C₃H₃BrN₂O₃ [P2₁/m, monoclinic], under biaxial strain of +0.5% in the (001) plane; HISS; mean electron effective mass: 4.05 electron masses